DFT results

1. ordered LaSb0.2P0.8 (Immm, no. 71): r²SCAN+SOC heat of formation -1.74 eV atom⁻¹
2. Ca2MgAu (Cmmm, no. 65): HSE06 density of states N(E) averaged over approximately EF ± 0.4 eV 0.619 states/eV per atom
3. TaVPt2Al2 (P-4m2): r²SCAN (remark: doubtful: the gap is so narrow that the bands may be inverted) electron effective mass 0.20 mₑ
4. AgCu2I4 (P-42m), -2.4% biaxial strain in the (001) plane: PBEsol+D3(BJ) (remark: doubtful: the average over energy may be far from the value at the Fermi level itself, and can even change the other way) density of states N(E) averaged over approximately EF ± 0.2 eV 0.789 states/eV per atom
5. SnSi2P3 (P1, no. 1): r²SCAN+D3(BJ) average volume per atom 22.3 A^3/atom
6. BaSrSn2Se6 (Amm2, no. 38): LDA heat of formation -1.10 eV atom⁻¹
7. MgCdZn2Te4 (Amm2, no. 38): PBEsol (remark: doubtful) static εr 10.7
8. CdTa2O6 (cadmium metatantalate) (Imm2, no. 44): HSE06 calculated electronic band gap 4.21 eV